Simulation summary

r²SCAN+rVV10 run on Si₂H₆ on anatase TiO₂(101) with a fluorinated surface of 5.2 terminal F and 5.2 bridging F per nm², molecularly adsorbed at 0.86 per nm² (remark: at best metastable, as a reacted form is lower in r2SCAN+rVV10) finished: shift in the local vacuum level above the surface upon adsorption = -0.06 eV